Computed values

harmonic transition-state theory on rev-vdW-DF2 predicts that the reaction of adsorbed NH3 with adsorbed O to form adsorbed NH2 and adsorbed OH on the Al-terminated (110) facet of Al3Ti (remark: this method missed its lab check on barriers; the barrier may be too low, as DFT didn't follow the whole path) has a log10 k_fwd (s⁻¹ per site, unit coverages) at 200 °C of 1.8, a log10 k_fwd (s⁻¹ per site, unit coverages) at 300 °C of 3.4, a log10 k_fwd (s⁻¹ per site, unit coverages) at 400 °C of 4.6 and a 300 °C reverse rate constant per site at unit coverages, log10(k/s⁻¹) of 7.3.
harmonic transition-state theory on r2SCAN+rVV10//rev-vdW-DF2 gives Ti(NH)Br3* + H* → Ti(NH)Br2* + HBr* on TiN(100) (N/Ti termination) (remark: the same calculation in rev-vdW-DF2 missed its lab check on barriers; freeing the products takes more than this barrier; a reactant or product has no intact minimum) a log10 k_fwd (s⁻¹ per site, unit coverages) at 200 °C of -9.0, a log10 k_fwd (s⁻¹ per site, unit coverages) at 300 °C of -5.0 and a log10 k_fwd (s⁻¹ per site, unit coverages) at 400 °C of -2.2.
harmonic transition-state theory on optB88-vdW//rev-vdW-DF2 gives the reaction CH3CHNCH3* → CH3CNCH3* + H* on Al/Ir-terminated IrAl(110) (remark: the same calculation in rev-vdW-DF2 missed its lab check on barriers) a log10 k_fwd (s⁻¹) at 200 °C of 8.2, a log10 k_fwd (s⁻¹) at 300 °C of 9.2, a log10 k_fwd (s⁻¹) at 400 °C of 9.9, a 300 °C reverse rate constant per site at unit coverages, log10(k/s⁻¹) of 2.2 and a log10 of the probability of reaction per surface impingement from the gas at 300 °C of 0.0.
harmonic transition-state theory on rev-vdW-DF2 gives H elimination from adsorbed cyclo[CCCHCHCH] to adsorbed cyclo[CCCCHCH] plus adsorbed H on the Al-terminated RuAl(100) surface (remark: this method missed its lab check on barriers) a log10 k_fwd (s⁻¹) at 200 °C of -8.5, a log10 k_fwd (s⁻¹) at 300 °C of -4.7, a log10 k_fwd (s⁻¹) at 400 °C of -1.9 and a 300 °C reverse rate constant per site at unit coverages, log10(k/s⁻¹) of 5.8.
harmonic transition-state theory on rev-vdW-DF2 gives CCHCHCCHO* dissociation into CHCHCCHO* and C* on Ir(111) (remark: this method missed its lab check on barriers) a log10 k_fwd (s⁻¹) at 200 °C of 0.0, a log10 k_fwd (s⁻¹) at 300 °C of 2.3, a log10 k_fwd (s⁻¹) at 400 °C of 4.0 and a 300 °C reverse rate constant per site at unit coverages, log10(k/s⁻¹) of 3.0.
harmonic transition-state theory on r2SCAN+rVV10//rev-vdW-DF2 gives the surface reaction CH3CO_ads → CH3_ads + CO_ads on Ru(0001) with an O precoverage of 13.8 × 10¹⁴ atoms/cm² (1.02 nm² surface supercell) (remark: the same calculation in rev-vdW-DF2 missed its lab check on clean surfaces' barriers; the layer rearranges into a higher form than its reference, and a lower one may exist) a log10 k_fwd (s⁻¹) at 200 °C of 0.3, a log10 k_fwd (s⁻¹) at 300 °C of 2.4, a log10 k_fwd (s⁻¹) at 400 °C of 3.9 and a 300 °C reverse rate constant per site at unit coverages, log10(k/s⁻¹) of 5.7.
harmonic transition-state theory on r2SCAN+rVV10//rev-vdW-DF2 predicts that the surface reaction Rh(CH2CHCH2)3_ads → Rh(CH2CHCH2)2_ads + CH2CHCH2_ads on Rh(111) with an O precoverage of 5.1 × 10¹⁴ atoms/cm² (1.57 nm² surface supercell) (remark: the same calculation in rev-vdW-DF2 missed its lab check on clean surfaces' barriers; only an estimate, as no saddle converged; the slab's lower magnetic state isn't used; may be too fast, as any rise to the separated fragments isn't counted) has a log10 k_fwd (s⁻¹) at 200 °C of 7.8, a log10 k_fwd (s⁻¹) at 300 °C of 8.6 and a log10 k_fwd (s⁻¹) at 400 °C of 9.2.
harmonic transition-state theory on RPBE//rev-vdW-DF2 gives bond cleavage in adsorbed SiH3F yielding SiH2F* + H* on the Mo/Si termination of tetragonal MoSi2(110) (remark: it probably has a faster way to split) a log10 k_fwd (s⁻¹) at 200 °C of 12.7, a log10 k_fwd (s⁻¹) at 300 °C of 12.7, a log10 k_fwd (s⁻¹) at 400 °C of 12.8, a 300 °C reverse rate constant per site at unit coverages, log10(k/s⁻¹) of 12.0 and a log10 of the probability of reaction per surface impingement from the gas at 300 °C of 0.0.
harmonic transition-state theory on rev-vdW-DF2 gives CH2N* ⟶ HCN* + H* at the Si-terminated (011) facet of PtSi (lattice constants b < a < c) (remark: this method missed its lab check on barriers) a log10 k_fwd (s⁻¹) at 200 °C of 2.7, a log10 k_fwd (s⁻¹) at 300 °C of 4.5, a log10 k_fwd (s⁻¹) at 400 °C of 5.7 and a 300 °C reverse rate constant per site at unit coverages, log10(k/s⁻¹) of 5.8.
harmonic transition-state theory on optB88-vdW//rev-vdW-DF2 gives the surface reaction MoO2NCl(ads) → MoO2Cl(ads) + N(ads) on the Mo/N termination of β-Mo2N(001) (remark: the same calculation in rev-vdW-DF2 missed its lab check on barriers) a log10 k_fwd (s⁻¹) at 200 °C of 4.4, a log10 k_fwd (s⁻¹) at 300 °C of 5.9, a log10 k_fwd (s⁻¹) at 400 °C of 7.0 and a 300 °C reverse rate constant per site at unit coverages, log10(k/s⁻¹) of 2.9.
harmonic transition-state theory on optB88-vdW//rev-vdW-DF2 gives *CH2CH2OH → *CH2CHOH + *H over W(110) (remark: the same calculation in rev-vdW-DF2 missed its lab check on barriers) a log10 k_fwd (s⁻¹) at 200 °C of 8.8, a log10 k_fwd (s⁻¹) at 300 °C of 9.4, a log10 k_fwd (s⁻¹) at 400 °C of 9.9 and a 300 °C reverse rate constant per site at unit coverages, log10(k/s⁻¹) of 4.3.
harmonic transition-state theory on r2SCAN+rVV10//rev-vdW-DF2 gives bromine transfer from adsorbed TaNBr2 to the N-terminated ε-TaN(10-11) surface to form adsorbed TaNBr (remark: the same calculation in rev-vdW-DF2 missed its lab check on barriers) a log10 k_fwd (s⁻¹) at 200 °C of 8.8, a log10 k_fwd (s⁻¹) at 300 °C of 9.4, a log10 k_fwd (s⁻¹) at 400 °C of 9.8 and a 300 °C reverse rate constant per site at unit coverages, log10(k/s⁻¹) of 8.3.